Computed values

- Ca5Ni17Ge8 in Amm2: DFT-r2SCAN DOS at the Fermi level 0.54 per eV per atom